* La$_8$P$_4$Se$_3$ (space group C2/m, No. 12): PET-OMat-S (machine-learned potential) ΔE$_f$ -1.68 eV atom⁻¹
* Ge$_3$Ni$_2$Pd$_4$ (space group Amm2, No. 38): optB86b-vdW (remark: doubtful: it includes the strain energy of another functional's geometry) ΔE$_f$ -0.38 eV atom⁻¹
* YNbIr2Sb2 (space group Pmn21): revTPSS (remark: doubtful: it includes the strain energy of another functional's geometry) ΔE$_f$ -0.72 eV atom⁻¹
* Pt$_4$Si$_4$Ti$_3$ (space group Immm, No. 71): LAK (remark: doubtful: it includes the strain energy of another functional's geometry) ΔE$_f$ -0.84 eV atom⁻¹
* MgZnTe2 (space group Pm): GGA-PBEsol ΔE$_f$ -0.59 eV atom⁻¹
* CoCuSn$_4$ (space group P4/mmm, No. 123): r²SCAN ΔE$_f$ 0.06 eV atom⁻¹
* bixbyite indium sesquioxide: HSE06 ΔE$_f$ -1.63 eV atom⁻¹ [observed: formation enthalpy = -930.9 kJ/mol (298 K)]
* CaSe$_2$Y (space group P4/mmm, No. 123): MS2 (remark: doubtful: it includes the strain energy of another functional's geometry) ΔE$_f$ -2.00 eV atom⁻¹
* RhPdZnGa (space group P4mm): GGA-PBEsol ΔE$_f$ -0.62 eV atom⁻¹
* Ca$_5$Sc$_3$ (space group Cmmm, No. 65): GGA-PBEsol ΔE$_f$ 0.26 eV atom⁻¹
* AgCdGaTe$_3$ (space group Cm, No. 8): GGA-PBEsol ΔE$_f$ -0.26 eV atom⁻¹
* AlGeO$_3$ (space group P$\bar{3}$1m, No. 162): HSE06 ΔE$_f$ -2.40 eV atom⁻¹